DFT results

## InSb-I
r2SCAN results
ρ: 5.572 g/cm3
⟨dNN⟩: 2.840 Å
lattice parameter a: 6.558 Å
average distance from the In site to its 4 nearest neighbors: 2.840 Å
experiment: density 5.775 g/cm³ (298 K), a = 6.479 Å (298 K)

## CdSnO2 [I4mm]
PBE+D3(BJ) results
ρ: 5.943 g/cm3
⟨dNN⟩: 2.182 Å
lattice parameter a: 3.892 Å
c-axis length: 9.707 Å
average distance from the Cd site to its 4 nearest neighbors: 2.297 Å

## Li2BiNbS6 [R3]
PBE results
ρ: 3.989 g/cm3
⟨dNN⟩: 2.460 Å
lattice parameter a: 6.402 Å
c-axis length: 17.88 Å
average distance from the Bi site to its 6 nearest neighbors: 2.789 Å

## NaSrIn3P4 [P-43m], +1% equibiaxial strain in (001)
r2SCAN results
ρ: 3.821 g/cm3
⟨dNN⟩: 2.664 Å
shortest center-to-vertex distance in the Na coordination polyhedron: 2.606 Å
longest Na bond length in the first coordination shell: 2.606 Å
εzz (z normal to the (001) plane): -1.021 %

## Cu5In3 [P-6m2]
PBE results
ρ: 8.254 g/cm3
⟨dNN⟩: 2.569 Å
lattice parameter a: 4.351 Å
c-axis length: 8.127 Å
average distance from the In site to its first coordination shell: 2.818 Å

## NbMo3 [C2/m], Immm atomic arrangement
PBEsol results
ρ: 10.00 g/cm3
⟨dNN⟩: 2.722 Å

## Sn [Pm-3m]
PBE results
ρ: 6.726 g/cm3
⟨dNN⟩: 3.083 Å
lattice parameter a: 3.083 Å
average distance from the Sn site to its 6 nearest neighbors: 3.083 Å
experiment: Sn (white tin (β, body-centred tetragonal), I41/amd): density 7.3 g/cm³

## InAl3O6 [R3]
PBE results
ρ: 4.976 g/cm3
⟨dNN⟩: 1.912 Å
lattice parameter a: 5.005 Å
c-axis length: 13.46 Å
average distance from the In site to its 6 nearest neighbors: 2.194 Å

## MgCu2GeTe4 [I-4]
PBE results
ρ: 5.199 g/cm3
⟨dNN⟩: 2.629 Å
lattice parameter a: 6.163 Å
c-axis length: 12.35 Å
average distance from the Ge site to its 4 nearest neighbors: 2.690 Å

## Al4P2AsSb [Cm]
PBE results
ρ: 3.227 g/cm3
⟨dNN⟩: 2.432 Å
lattice parameter a: 13.43 Å
cell parameter along the b axis: 4.055 Å
c-axis length: 7.032 Å
angle β between the conventional lattice vectors a and c: 100.0 deg

## GaYBN3 [P3m1]
r2SCAN results
ρ: 5.041 g/cm3
⟨dNN⟩: 1.814 Å
lattice parameter a: 3.173 Å
c-axis length: 7.991 Å
average distance from the Y site to its 4 nearest neighbors: 2.158 Å

## rock-salt CsCl [Fm-3m]
PBEsol results
ρ: 3.413 g/cm3
⟨dNN⟩: 3.447 Å
lattice parameter a: 6.894 Å
average distance from the Cs site to its 6 nearest neighbors: 3.447 Å
experiment: density 3.23 g/cm³ (halite type, high-temperature phase), a = 6.94 Å (β, NaCl type)

## MgCd3F8 [Immm]
PBE results
ρ: 4.787 g/cm3
⟨dNN⟩: 2.118 Å
lattice parameter a: 6.888 Å
cell parameter along the b axis: 7.177 Å
c-axis length: 7.208 Å
average distance from the Cd site to its 6 nearest neighbors: 2.268 Å

## GaInN2 [R-3m]
PBEsol results
ρ: 8.035 g/cm3
⟨dNN⟩: 2.189 Å
lattice parameter a: 3.138 Å
c-axis length: 15.45 Å
average distance from the Ga site to its 6 nearest neighbors: 2.154 Å

## NiPt [R-3m], AFM, alternating (11-20) planes
PBEsol results
ρ: 16.26 g/cm3
⟨dNN⟩: 2.490 Å

## InB5P6 [Cm]
PBE results
ρ: 3.590 g/cm3
⟨dNN⟩: 2.011 Å
lattice parameter a: 17.92 Å
cell parameter along the b axis: 3.286 Å
c-axis length: 5.572 Å
angle β between the conventional lattice vectors a and c: 90.25 deg